First-principles data

[rVV10] β-KrF2, at 2 GPa (remark: doubtful): average electron effective mass = 0.86 m_0
[r²SCAN] PbHgS2 (space group #156), at 2 GPa (remark: doubtful): average electron effective mass = 0.37 m_0
[rev-vdW-DF2] TiSn4S4Se6 (space group #156) (remark: doubtful): average electron effective mass = 0.72 m_0
[rev-vdW-DF2] AsSe2 (space group #5) (remark: doubtful: it relaxed to a cell whose proportions differ from the given one's by over 8%): average electron effective mass = 0.19 m_0
[r2SCAN+D3(BJ)] CIn4Cl6O (space group #160), at 1 GPa (remark: doubtful): average electron effective mass = 0.54 m_0
[rev-vdW-DF2] TiSOCl6 (space group P-1), -2% biaxial strain in the (001) plane: average electron effective mass = 2.49 m_0
[r²SCAN] Tl2GeI4 (space group I4/mmm): average electron effective mass = 0.12 m_0
[HSE06] Ca2Ta2O7 (space group #227), +0.8% uniaxial strain along [111]: average electron effective mass = 0.70 m_0